compound & system & method & remark & result \\
\hline
the aqueous reaction CH3C(O)OOH + Ge(GeH3)4 → CH3COOH + Ge(GeH3)3(OGeH3) & undissociated molecules at 1 mol/L in pure water, no explicit solvent & LC-ωPBE-D3(BJ)/SMD//B3LYP-D4 & checked against only a few measurements & reaction Gibbs energy Δ$_{r}$G at 25 °C -330.0 kJ/mol \\
aqueous HCl + Sn(OH)$_{3}$(OGa(OH)$_{2}$(H$_{2}$O)) reaction that gives Ga(OH)$_{3}$(H$_{2}$O) + SnCl(OH)$_{3}$ & undissociated molecules at 1 mol/L in pure water, no explicit solvent & ωB97M-V/SMD//B3LYP-D4 & checked against only a few measurements & reaction Gibbs energy Δ$_{r}$G at 25 °C -56.3 kJ/mol; electronic reaction energy -40.6 kJ/mol \\
HF + GeH(GeH$_{3}$)$_{3}$ reaction yielding GeHF(GeH$_{3}$)$_{2}$ + GeH$_{4}$ in water & undissociated molecules at 1 mol/L in pure water, no explicit solvent & DLPNO-CCSD(T)/CBS//B3LYP-D4 plus ωB97M-V/SMD solvation & checked against only a few measurements; the continuum hydrates HF too weakly & reaction Gibbs energy Δ$_{r}$G at 25 °C -6.6 kJ/mol \\
H$_{2}$O$_{2}$ + SiH$_{2}$(OH)(GeH$_{3}$) reaction yielding H$_{2}$O + SiH$_{2}$(OH)(OGeH$_{3}$) in water & undissociated molecules at 1 mol/L in pure water, no explicit solvent & r²SCAN-D4/SMD//B3LYP-D4 & checked against only a few measurements & reaction Gibbs energy Δ$_{r}$G at 25 °C -451.2 kJ/mol \\
H$_{2}$O + Si(OH)$_{2}$(NHSiH$_{3}$)(CH$_{2}$SiH$_{3}$) reaction yielding SiH$_{3}$(NH$_{2}$) + Si(OH)$_{3}$(CH$_{2}$SiH$_{3}$) in water & undissociated molecules at 1 mol/L in pure water, no explicit solvent & ωB97M-V/C-PCM//B3LYP-D4 & checked against only a few measurements & reaction Gibbs energy Δ$_{r}$G at 25 °C -41.6 kJ/mol \\
H$_{2}$O + Si(GeH$_{3}$)(OSiH$_{3}$)$_{3}$ reaction yielding Si(OH)(OSiH$_{3}$)$_{3}$ + GeH$_{4}$ in water & undissociated molecules at 1 mol/L in pure water, no explicit solvent & LC-ωPBE-D3(BJ)/SMD//B3LYP-D4 & checked against only a few measurements & reaction Gibbs energy Δ$_{r}$G at 25 °C -100.6 kJ/mol \\
aqueous HF + Ge(OH)$_{3}$(OGe(OH)$_{3}$) reaction that gives GeF(OH)$_{3}$ + Ge(OH)$_{4}$ & undissociated molecules at 1 mol/L in pure water, no explicit solvent & LC-ωPBE-D3(BJ)/SMD//B3LYP-D4 & checked against only a few measurements; the continuum hydrates HF too weakly & reaction Gibbs energy Δ$_{r}$G at 25 °C -28.6 kJ/mol \\
H$_{2}$O$_{2}$ + Si(GeH$_{3}$)$_{2}$(OSiH$_{3}$)$_{2}$ reaction yielding H$_{2}$O + Si(GeH$_{3}$)(OGeH$_{3}$)(OSiH$_{3}$)$_{2}$ in water & undissociated molecules at 1 mol/L in pure water, no explicit solvent & ωB97M-V/C-PCM//B3LYP-D4 & checked against only a few measurements & reaction Gibbs energy Δ$_{r}$G at 25 °C -470.0 kJ/mol \\
solution-phase reaction HF + In(OH)$_{2}$(OGa(OH)$_{2}$(H$_{2}$O))(H$_{2}$O) → GaF(OH)$_{2}$(H$_{2}$O) + In(OH)$_{3}$(H$_{2}$O) (H2O solvent) & undissociated molecules at 1 mol/L in pure water, no explicit solvent & r²SCAN-D4/SMD//B3LYP-D4 & checked against only a few measurements; the continuum hydrates HF too weakly & reaction Gibbs energy Δ$_{r}$G at 25 °C -3.5 kJ/mol \\
HF + SiF$_{3}$(NH$_{2}$) reaction yielding SiF$_{4}$ + NH$_{3}$ in water & undissociated molecules at 1 mol/L in pure water, no explicit solvent & PBE0-D3(BJ)/SMD//B3LYP-D4 & checked against only a few measurements; the continuum hydrates HF too weakly & reaction Gibbs energy Δ$_{r}$G at 25 °C -40.0 kJ/mol \\
CH$_{3}$C(O)OOH + SiF$_{3}$(CH$_{3}$) reaction yielding CH$_{3}$COOH + SiF$_{3}$(OCH$_{3}$) in water & undissociated molecules at 1 mol/L in pure water, no explicit solvent & DLPNO-CCSD(T)/CBS//B3LYP-D4 plus ωB97M-V/SMD solvation & checked against only a few measurements & reaction Gibbs energy Δ$_{r}$G at 25 °C -319.1 kJ/mol \\
the aqueous reaction H2O + GeF2(GeH3)2 → GeH4 + GeF2(OH)(GeH3) & undissociated molecules at 1 mol/L in pure water, no explicit solvent & PBE0-D3(BJ)/SMD//B3LYP-D4 & checked against only a few measurements & reaction Gibbs energy Δ$_{r}$G at 25 °C -12.7 kJ/mol \\
solution-phase reaction HF + Sc(OH)$_{2}$(OSc(OH)$_{2}$(H$_{2}$O))(H$_{2}$O) → ScF(OH)$_{2}$(H$_{2}$O) + Sc(OH)$_{3}$(H$_{2}$O) (H2O solvent) & undissociated molecules at 1 mol/L in pure water, no explicit solvent & PBE0-D3(BJ)/SMD//B3LYP-D4 & checked against only a few measurements; the continuum hydrates HF too weakly & reaction Gibbs energy Δ$_{r}$G at 25 °C -24.0 kJ/mol \\
aqueous reaction H2O + Si(OH)3(C(SiH3)3) → Si(OH)4 + SiH3(CH(SiH3)2) & undissociated molecules at 1 mol/L in pure water, no explicit solvent & DLPNO-CCSD(T)/CBS//B3LYP-D4 plus ωB97M-V/SMD solvation & checked against only a few measurements & reaction Gibbs energy Δ$_{r}$G at 25 °C -89.4 kJ/mol \\
aqueous H$_{2}$O$_{2}$ + Si(OH)$_{3}$(OGe(OH)$_{3}$) reaction that gives Ge(OH)$_{3}$(OOH) + Si(OH)$_{4}$ & undissociated molecules at 1 mol/L in pure water, no explicit solvent & ωB97M-V/SMD//B3LYP-D4 & checked against only a few measurements & reaction Gibbs energy Δ$_{r}$G at 25 °C 16.7 kJ/mol; electronic reaction energy 27.1 kJ/mol \\
H$_{2}$O$_{2}$ + Hf(OH)$_{3}$(NH$_{2}$) reaction yielding NH$_{3}$ + Hf(OH)$_{3}$(OOH) in water & undissociated molecules at 1 mol/L in pure water, no explicit solvent & DLPNO-CCSD(T)/CBS//B3LYP-D4 plus ωB97M-V/SMD solvation & checked against only a few measurements & reaction Gibbs energy Δ$_{r}$G at 25 °C -71.4 kJ/mol \\
H$_{2}$O$_{2}$ + Ge(SiH$_{3}$)$_{3}$(OSiH$_{3}$) reaction yielding H$_{2}$O + Ge(SiH$_{3}$)$_{2}$(OSiH$_{3}$)$_{2}$ in water & undissociated molecules at 1 mol/L in pure water, no explicit solvent & PBE0-D3(BJ)/SMD//B3LYP-D4 & checked against only a few measurements & reaction Gibbs energy Δ$_{r}$G at 25 °C -415.9 kJ/mol \\
H$_{3}$PO$_{4}$ + Ge(OH)$_{3}$(OGeF$_{3}$) reaction yielding P(O)(OH)$_{2}$(OGeF$_{3}$) + Ge(OH)$_{4}$ in water & undissociated molecules at 1 mol/L in pure water, no explicit solvent & ωB97M-V/SMD//B3LYP-D4 & checked against only a few measurements & reaction Gibbs energy Δ$_{r}$G at 25 °C 15.2 kJ/mol; electronic reaction energy 18.3 kJ/mol \\
solution-phase reaction H$_{2}$O + Zn(OH)(OSn(OH)$_{3}$)(H$_{2}$O)$_{2}$ → Sn(OH)$_{4}$ + Zn(OH)$_{2}$(H$_{2}$O)$_{2}$ (H2O solvent) & undissociated molecules at 1 mol/L in pure water, no explicit solvent & r²SCAN-D4/SMD//B3LYP-D4 & checked against only a few measurements & reaction Gibbs energy Δ$_{r}$G at 25 °C 3.6 kJ/mol \\
the aqueous reaction H2O2 + Ge(OH)4 → H2O + Ge(OH)3(OOH) & undissociated molecules at 1 mol/L in pure water, no explicit solvent & r²SCAN-D4/SMD//B3LYP-D4 & checked against only a few measurements & reaction Gibbs energy Δ$_{r}$G at 25 °C 18.5 kJ/mol \\
aqueous reaction HF + [SiF3(OB(OH)3)]⁻ → SiF4 + [B(OH)4]⁻ & undissociated molecules at 1 mol/L in pure water, no explicit solvent & LC-ωPBE-D3(BJ)/SMD//B3LYP-D4 & ωB97M-V favors borates' fluorination far too much, to judge by measurements; the continuum hydrates HF too weakly; continuum solvation is poor at so high a charge & reaction Gibbs energy Δ$_{r}$G at 25 °C 17.3 kJ/mol \\
HF + SiF(GeH$_{3}$)$_{3}$ reaction yielding SiF$_{2}$(GeH$_{3}$)$_{2}$ + GeH$_{4}$ in water & undissociated molecules at 1 mol/L in pure water, no explicit solvent & ωB97M-V/SMD//B3LYP-D4 & checked against only a few measurements; the continuum hydrates HF too weakly & reaction Gibbs energy Δ$_{r}$G at 25 °C -117.3 kJ/mol; electronic reaction energy -107.8 kJ/mol \\
aqueous reaction CH3C(O)OOH + H16OSi10 (SMILES O[Si]12[SiH2][SiH]3[SiH2][SiH]([SiH2][SiH]([SiH2]3)[SiH2]1)[SiH2]2) → CH3COOH + H16O2Si10 (SMILES O[Si]12O[SiH2][SiH]3[SiH2][SiH]([SiH2][SiH]([SiH2]3)[SiH2]1)[SiH2]2) & undissociated molecules at 1 mol/L in pure water, no explicit solvent & ωB97M-V/C-PCM//B3LYP-D4 & checked against only a few measurements & reaction Gibbs energy Δ$_{r}$G at 25 °C -503.0 kJ/mol \\
HCl + GeH$_{2}$(OH)(GeH$_{3}$) reaction yielding H$_{2}$O + GeH$_{2}$Cl(GeH$_{3}$) in water & undissociated molecules at 1 mol/L in pure water, no explicit solvent & PBE0-D3(BJ)/SMD//B3LYP-D4 & checked against only a few measurements & reaction Gibbs energy Δ$_{r}$G at 25 °C -57.2 kJ/mol \\
aqueous reaction HOOCCOOH + In(OH)2(OIn(OH)2(H2O))(H2O) → In(OH)2(OC(O)(C(O)(OH)))(H2O) + In(OH)3(H2O) & undissociated molecules at 1 mol/L in pure water, no explicit solvent & ωB97M-V/C-PCM//B3LYP-D4 & checked against only a few measurements & reaction Gibbs energy Δ$_{r}$G at 25 °C 0.1 kJ/mol \\
H$_{2}$O + SiH(OH)(PH$_{2}$)(SiH$_{3}$) reaction yielding Si(OH)$_{2}$(PH$_{2}$)(SiH$_{3}$) + H$_{2}$ in water & undissociated molecules at 1 mol/L in pure water, no explicit solvent & LC-ωPBE-D3(BJ)/SMD//B3LYP-D4 & checked against only a few measurements & reaction Gibbs energy Δ$_{r}$G at 25 °C -75.1 kJ/mol \\
the aqueous reaction H2O + GeH2F(GeH3) → GeH4 + GeH2F(OH) & undissociated molecules at 1 mol/L in pure water, no explicit solvent & LC-ωPBE-D3(BJ)/SMD//B3LYP-D4 & checked against only a few measurements & reaction Gibbs energy Δ$_{r}$G at 25 °C -13.4 kJ/mol \\
solution-phase reaction HF + InCl2(NH2)(H2O) → NH3 + InFCl2(H2O) (solvent: water) & 1 M undissociated species in pure water, implicit solvent only & ωB97M-V/SMD//B3LYP-D4 & checked against only a few measurements; the continuum hydrates HF too weakly & reaction Gibbs energy Δ$_{r}$G at 25 °C 7.2 kJ/mol; electronic reaction energy 11.0 kJ/mol \\
the aqueous reaction HF + SiH(OSiH3)3 → SiHF(OSiH3)2 + SiH3(OH) & undissociated molecules at 1 mol/L in pure water, no explicit solvent & ωB97M-V/SMD//B3LYP-D4 & checked against only a few measurements; the continuum hydrates HF too weakly & reaction Gibbs energy Δ$_{r}$G at 25 °C -27.5 kJ/mol; electronic reaction energy -21.6 kJ/mol \\
SiF(OSiH$_{3}$)$_{3}$ + H$_{2}$O reaction yielding SiH$_{3}$(OH) + SiF(OH)(OSiH$_{3}$)$_{2}$ in water & undissociated molecules at 1 mol/L in pure water, no explicit solvent & LC-ωPBE-D3(BJ)/SMD//B3LYP-D4 & checked against only a few measurements & reaction Gibbs energy Δ$_{r}$G at 25 °C 7.8 kJ/mol \\
the aqueous reaction HF + GeH(GeH3)2(SiH3) → GeHF(GeH3)(SiH3) + GeH4 & undissociated molecules at 1 mol/L in pure water, no explicit solvent & ωB97M-V/SMD//B3LYP-D4 & checked against only a few measurements; the continuum hydrates HF too weakly & reaction Gibbs energy Δ$_{r}$G at 25 °C -14.7 kJ/mol; electronic reaction energy -3.1 kJ/mol \\
the aqueous reaction CH3C(O)OOH + Si(OH)(PH2)(SiH3)2 → CH3COOH + Si(OH)(PH2)(SiH3)(OSiH3) & undissociated molecules at 1 mol/L in pure water, no explicit solvent & PBE0-D3(BJ)/SMD//B3LYP-D4 & checked against only a few measurements & reaction Gibbs energy Δ$_{r}$G at 25 °C -498.8 kJ/mol \\